Calculated properties

Within r2SCAN+rVV10, Zr$_2$TcIn (P4/mmm, #123) is found to have a bulk modulus B<sub>0</sub> of 135 GPa.
Ti<sub>3</sub>ScN<sub>4</sub> (C2/m) was studied in DFT (r2SCAN), where its shear modulus μ equals 191 GPa and its Young's modulus equals 465 GPa.